Calculated properties

CoNb [P63/mmc], V_Nb^0 center (6-fold site), supercell of 36 atoms / r2SCAN+SOC / DOS near EF (about ±0.4 eV): 1.105 states/eV per atom
WSi5C5N [P1], two solute atoms near each other / DFT (PBEsol) (remark: doubtful: the cell, or its vacuum, may be too small for this result) / energy of the pair relative to the two isolated defects: 0.027 eV